Computed values

Cr$_5$Al in Cmmm, No. 65 | SevenNet-l3i5 (machine-learned potential) | bulk elastic modulus: 191 GPa
Pt$_2$Pd$_8$Sn in C2/m, No. 12, (001) face, 11.9-Å-thick slab | PBEsol | specific surface energy: 2.2 J/m^2
BaMgAg in Pnma, In substituting for Mg, 1 in 8 | MACE-MPA-0 (machine-learned potential) | substitutional energy: -0.4 eV
Zr$_2$Ni$_2$Sn in P4$_2$/mnm, No. 136, (100) face, 3.5-Å-thick slab | r2SCAN+rVV10 | average DOS within approximately ±0.2 eV of the Fermi level: 1.112 states/eV per atom
ZrTaCo$_4$ in F$\bar{4}$3m, No. 216, point defect Ir$_\text{Co}$, site fraction 1/16 | r2SCAN | substitutional energy: -1.0 eV
BaSc$_2$ZrO$_6$ in Pmn2$_1$, No. 31, point defect La$_\text{Ba}$, site fraction 1/4 | PBEsol | substitutional energy: 0.2 eV
PdAu$_4$Ag$_4$ in I4/mmm, No. 139, (110) face, 12.2-Å-thick slab | HSE06 | WF: 4.5 eV
Rb$_2$AgTaS$_4$ in Fddd, No. 70 | PBEsol | computed electronic band gap: 2.5 eV